Simulation summary

r²SCAN predicts that GaRhCoY2 in No. 44 has a mean Bader charge (Y) of 1.57 e, a mean Bader charge (Co) of -0.93 e, a mean Bader charge (Rh) of -1.61 e and a mean Bader charge (Ga) of -0.59 e.

r²SCAN gives YPt2CuGa in I-4m2 a mean Bader charge (Y) of 1.86 e, a mean Bader charge (Pt) of -1.31 e, a mean Bader charge (Cu) of 0.15 e and a mean Bader charge (Ga) of 0.60 e.

r2SCAN+U+rVV10 predicts that UTiBr6 in C2/m has a mean Bader charge (U) of 2.17 e, a mean Bader charge (Ti) of 1.58 e and a mean Bader charge (Br) of -0.63 e.

r²SCAN predicts that LiAcHf2N4 in Cmcm has a mean Bader charge (Li) of 0.84 e, a mean Bader charge (Ac) of 2.00 e, a mean Bader charge (Hf) of 2.37 e and a mean Bader charge (N) of -1.89 e.

r²SCAN gives LaSbO4 in No. 88 a mean Bader charge (La) of 2.27 e, a mean Bader charge (Sb) of 2.91 e and a mean Bader charge (O) of -1.30 e.

r²SCAN predicts that NbInF6 in No. 148 has a mean Bader charge (In) of 1.01 e, a mean Bader charge (Nb) of 3.16 e and a mean Bader charge (F) of -0.69 e.

r²SCAN gives MgPtZn2 in Pmmn a mean Bader charge (Mg) of 1.62 e, a mean Bader charge (Pt) of -1.70 e and a mean Bader charge (Zn) of 0.04 e.

r²SCAN predicts that MnW3B3 in No. 63 has a mean Bader charge (W) of 0.80 e, a mean Bader charge (Mn) of 0.30 e and a mean Bader charge (B) of -0.90 e.

r²SCAN predicts that Cs2Mg3H8 in C2/m has a mean Bader charge (Cs) of 0.80 e, a mean Bader charge (Mg) of 1.67 e and a mean Bader charge (H) of -0.82 e.

r2SCAN+rVV10 predicts that C12H16Cu2N8 in No. 43 has a mean Bader charge (Cu) of 0.75 e, a mean Bader charge (C) of 0.54 e, a mean Bader charge (N) of -1.12 e and a mean Bader charge (H) of 0.06 e.

r²SCAN gives ScLa2 in No. 189 a mean Bader charge (La) of 0.07 e and a mean Bader charge (Sc) of -0.14 e.

r²SCAN gives AlGaZn3Se6 in No. 146 a mean Bader charge (Zn) of 0.82 e, a mean Bader charge (Ga) of 1.11 e, a mean Bader charge (Al) of 2.22 e and a mean Bader charge (Se) of -0.96 e.